[DFT-PBEsol] tetragonal V₂TiN (P4/nmm), substitutional hafnium on the titanium site, 1-in-8 replacement: substitutional energy = 0.35 eV
[r²SCAN+D3(BJ)] monoclinic Sn₂ZnBa (C2/c), substitutional gold on the zinc site, 1-in-8 replacement: substitutional energy = -0.51 eV
[DFT (r2SCAN)] rhombohedral ZrBi₂SrO₆ (R3), substitutional germanium on the bismuth site (site 2 of 2), 1-in-8 replacement: substitutional energy = 0.39 eV
[HSE06+D3(BJ)] 2Ha-tantalum diselenide, substitutional oxygen on the selenium site, 1-in-16 replacement: substitutional energy = -1.81 eV
[SevenNet-l3i5 (machine-learned potential)] Ti3VC2P2 (P3m1), W substituting for V, 1 in 4: substitutional energy = 1.11 eV
[SevenNet-l3i5 (machine-learned potential)] orthorhombic WHfSi (Pnma), substitutional zinc on the tungsten site, 1-in-8 replacement: substitutional energy = 0.40 eV
[hybrid DFT (HSE06)] trigonal Ga₂Co₂Ge (P3̄m1), substitutional thallium on the gallium site, 1-in-12 replacement (remark: doubtful: it includes the strain energy of another functional's geometry): substitutional energy = 1.78 eV
[DFT (r2SCAN)] tetragonal Nb₅Te₄ (I4/m), substitutional boron on the tellurium site, 1-in-12 replacement: substitutional energy = 1.16 eV
[PET-OMAD-S (machine-learned potential)] MgZr3N4 (I4/mmm), As substituting for N (next to 2 Mg and 4 Zr), 1 in 20: substitutional energy = 4.46 eV
[MACE-MPA-0 (machine-learned potential)] B8 aluminum arsenide, substitutional niobium on the aluminum site, 1-in-36 replacement: substitutional energy = -0.14 eV
[PET-OMat-S (machine-learned potential)] Ti3Ta2C4 (C2/m), Mo substituting for Ta, 1 in 6: substitutional energy = 0.73 eV
[PBEsol+SOC] PtSSe, substitutional chlorine on the selenium site in a sheet, 1-in-12 replacement (remark: doubtful: it includes the strain energy of another functional's geometry): substitutional energy = 0.74 eV
[SevenNet-l3i5 (machine-learned potential)] TaMoS3Se (P3m1), Bi substituting for Se (next to 3 Ta), 1 in 6 (remark: doubtful: it includes the strain energy of another functional's geometry): substitutional energy = 1.36 eV
[hybrid DFT (HSE06)] tetragonal Bi₂O₂Te (bismuth oxytelluride) (I4/mmm), substitutional selenium on the tellurium site, 1-in-5 replacement (remark: doubtful: it includes the strain energy of another functional's geometry): substitutional energy = -0.29 eV
[PET-OMat-S (machine-learned potential)] KTaO3 (C2/c), Ba substituting for K, 1 in 8: substitutional energy = -1.67 eV
[hybrid DFT (HSE06)] CaBi2ZrO6 (R3), Cd substituting for Bi (site 2 of 2), 1 in 8: substitutional energy = 1.93 eV
[hybrid DFT (HSE06)] Sr2Ti2AsSbOF2 (I4mm), N substituting for O, 1 in 4 (remark: doubtful: the cell isn't fully relaxed): substitutional energy = 2.27 eV
[mBEEF] 211 MAX phase AlNb₂C, substitutional mercury on the aluminum site, 1-in-8 replacement (remark: doubtful: it includes the strain energy of another functional's geometry): substitutional energy = 1.00 eV
[rev-vdW-DF2] monoclinic Mo₃VGe₅Si₃ (Pm), substitutional antimony on the germanium site (site 1 of 5), 1-in-10 replacement (remark: doubtful: it includes the strain energy of another functional's geometry): substitutional energy = 0.65 eV
[MACE-MPA-0 (machine-learned potential)] Ti2Ir2Co2ZnGa (P-4m2), Al substituting for Zn, 1 in 4: substitutional energy = -1.12 eV
[hybrid DFT (HSE06)] rhombohedral Bi₂YLa (R3̄m), substitutional germanium on the bismuth site, 1-in-14 replacement: substitutional energy = 1.04 eV
[PET-OMAD-S (machine-learned potential)] A15-type V₃Ge, substitutional molybdenum on the germanium site, 1-in-8 replacement: substitutional energy = 1.64 eV
[DFT-PBEsol] orthorhombic Pd₂BaPSb (Fmmm), substitutional arsenic on the phosphorus site, 1-in-6 replacement: substitutional energy = 0.06 eV
[rVV10] trigonal Mo₂Ti₂S₇Te (P3m1), substitutional bismuth on the titanium site (3-fold site), 1-in-8 replacement: substitutional energy = 4.11 eV